Calculated properties

scalar-relativistic LDA predicts that an isolated pair of neutral Os and Au atoms (lowest electronic state found, relative to the separate atoms) (remark: not checked against measurements; lacks spin-orbit coupling, which matters here) has an interaction energy ΔE_int at 2 Å of -0.638 eV, an interaction energy ΔE_int at 2.2 Å of -2.475 eV and an interaction energy ΔE_int at 2.4 Å of -2.919 eV.
transition-state theory on r2SCAN+rVV10 gives the reaction [CH3O3S]* + Mo(CO)6 → [CH3O3S]Mo(CO)5* + CO at a full inhibitor layer of methanesulfonic acid (bound by MeSO3H → CH3SO3* + ½ H2; 6.1 per nm²) on pristine W(110) (1.48 nm² periodic slab, gas held at 10 Pa) (remark: not checked against measurements; with estimated vibrations) an Arrhenius activation energy of the reaction from the adsorbed state at 250 °C of 1.16 eV, a log10 of the prefactor of the reaction from the adsorbed state in s⁻¹ at 250 °C of 10.0, a log10 of the forward rate constant from the adsorbed state (s⁻¹) at 250 °C of -1.1, a log10 of the rate constant of the reverse reaction in s⁻¹ at 250 °C of 8.5 and a log10 of the reactive uptake coefficient at 250 °C of -15.1.
HSE06 predicts that silicon-site arsenic paired with oxygen-site carbon (As_Si–C_O) in alpha-quartz SiO2 (charge 0, spin 1/2, about C1 symmetry, nucleus: As with 2 O at 1.79 to 1.80 Å and 1 C at 1.89 Å, part of the defect, 1.89 Å from the atom with the most spin) has a ⁷⁵As NQCC of -301 MHz, a quadrupolar asymmetry parameter η_Q of 0.29, a spin-up minus spin-down electron count in the atom's Voronoi cell of 0.020 electrons, a spin-up minus spin-down s occupation in the atom's PAW sphere of -0.001 electrons, a l = 1 component of the spin population in the atom's PAW sphere of -0.012 electrons and an atomic d spin population ρ_d (PAW sphere) of 0.010 electrons.
r2SCAN+rVV10 gives an S atom (bonded to H and C, and to Ru of the surface; donating an H bond to O) of intact adsorbed HexSH on O-precovered Ru(0001) (0.25 ML, hcp sites, 2×2) (adsorbed at a surface density of 0.99 × 10¹⁴ per cm²) a bond distance R(S–H) of 1.35 Å, a bond distance R(S–C) of 1.83 Å, a S–Ru bond length to the surface of 2.40 Å, a H···O hydrogen-bond length (as donor) of 2.21 Å and a height h above the top non-H atom of the adsorbate-free slab of 1.2 Å.